{"formula": "(01-12) 3R-LaCuO2 surface", "xc": "r2SCAN+rVV10", "E_vac − E_VBM [eV]": 4.14}
{"formula": "(0001) RbAu3Se2 surface", "sg": "P-3m1, trigonal", "xc": "r²SCAN", "E_vac − E_VBM [eV]": 4.11}
{"formula": "Li3SrP2", "sg": "C2/m", "case": "(20-1) surface", "xc": "r²SCAN", "E_vac − E_VBM [eV]": 2.65}
{"formula": "ZnAlSbTe", "sg": "R3m", "case": "(11-20) surface", "xc": "r2SCAN+rVV10", "E_vac − E_VBM [eV]": 5.18}
{"formula": "(0001) InGeS3 surface", "sg": "P-31m, trigonal", "xc": "r2SCAN+rVV10", "E_vac − E_VBM [eV]": 6.50}
{"formula": "(010) Hg3TeS2 surface", "sg": "Cc, monoclinic", "xc": "r²SCAN", "E_vac − E_VBM [eV]": 5.43}
{"formula": "(10-2) Sr2VCl6 surface", "sg": "P21/c, monoclinic", "xc": "r²SCAN", "E_vac − E_VBM [eV]": 4.94}
{"formula": "Sn2(BF4)F3", "sg": "Pnma", "case": "(001) surface", "xc": "r2SCAN+rVV10", "E_vac − E_VBM [eV]": 6.93}
{"formula": "(110) Rb2SrBr4 surface", "sg": "Pbam, orthorhombic", "xc": "r2SCAN+rVV10", "E_vac − E_VBM [eV]": 5.55}
{"formula": "NaInGe2O6", "sg": "C2/c", "case": "(110) surface", "xc": "r²SCAN", "E_vac − E_VBM [eV]": 7.57}
{"formula": "(11-1) LaCuS2 surface", "sg": "P21/c, monoclinic", "xc": "r²SCAN", "E_vac − E_VBM [eV]": 4.89}
{"formula": "LiCu8Al27As18Se18", "sg": "P-4m2", "case": "(001) surface", "xc": "r²SCAN", "E_vac − E_VBM [eV]": 5.22}
{"formula": "(0001) SiAs2Te4 surface", "sg": "R-3m, rhombohedral", "xc": "r2SCAN+rVV10", "E_vac − E_VBM [eV]": 4.54}
{"formula": "(0001) ilmenite TiSnO3 surface", "xc": "r2SCAN+rVV10", "E_vac − E_VBM [eV]": 4.92}
{"formula": "(102) ordered CdTe0.75Se0.25 surface", "sg": "I-42m, tetragonal", "xc": "r2SCAN+rVV10", "E_vac − E_VBM [eV]": 5.61}
{"formula": "(100) BaTm2Te4 surface", "sg": "Pnma, orthorhombic", "xc": "r²SCAN", "remark": "4f levels left out", "E_vac − E_VBM [eV]": 4.47}